Computed values

Within r2SCAN, Ta self-diffusion along the Σ3 (111)[1-10] symmetric tilt grain boundary in bcc Ta (remark: this method missed its lab check; may depend on the cell's width) is found to have an E_f(Ta_i) of 1.14 eV.